First-principles data

formula & symmetry & theory & compression modulus [GPa] \\
\hline
Cd$_4$S$_7$Zn$_3$ & R3m & PBEsol & 67 \\